- rhombohedral NiInO3(11-20) surface in R3c, 7.8 Å thin film: PBEsol ionization energy 5.87 eV